DFT results

Crystal	System	Method	Remark	Result
H_i near the a-HfO2/a-InGa3Zn2O8 interface	0.2 Å from interface 1 in a-InGa3Zn2O8, bonded to 1 O for q = +1 and to 1 Hf + 1 Zn for q = -1	HISS	one site in one model; a metastable level in HSE06; the same calculation in HSE06 missed its lab check	trap energy E_T − E_V for the 0/-1 transition, with respect to the a-InGa3Zn2O8 valence band 2.79 eV
V_O with 2 N substituting for 2 adjacent O, near the amorphous Al2O3/amorphous InGa3Zn2O8 interface	in the amorphous InGa3Zn2O8, 0.3 Å away from interface 1	r2SCAN meta-GGA	one site in one model; one charge is only metastable; the same calculation in HSE06 missed its lab check	trap energy E_T − E_V for the 0/-1 transition, with respect to the a-InGa3Zn2O8 valence band 2.79 eV; trap energy E_T − E_V for the 0/-2 transition, with respect to the a-InGa3Zn2O8 valence band 2.53 eV; trap energy E_T − E_V for the -1/-2 transition, with respect to the a-InGa3Zn2O8 valence band 2.26 eV